Crystal  Case  Functional  Remark  Lower limit of log10 of the uptake-rate ratio Cu(111)/SiOCH at 150 °C  Upper bound on log10 of the uptake-rate ratio, Cu(111) to SiOCH, at 150 °C
pristine Cu(111) against a methylated amorphous SiO2 model of SiOCH bearing 2.8 Si-CH3 and 1.4 OH groups per nm²  initial uptake of bis(ethylcyclopentadienyl)ruthenium after the inhibitor hexanethiol (100 Pa; a layer with a one-molecule gap in each cell wherever it stays), under 10 Pa of precursor  transition-state theory on optB88-vdW//r2SCAN+rVV10 (no better than guessing on published processes)  r2SCAN+rVV10 missed its lab check on sticking probabilities; first steps on ideal surfaces, not a film's selectivity; one patch of a glass that a learned potential made; the limits are for a further step that takes 1 s or no time; the slab may have a lower form; this approach missed its lab check on selectivity; uptake on Cu(111) is rough; uptake on SiOCH may be too high  -15.9  -12.2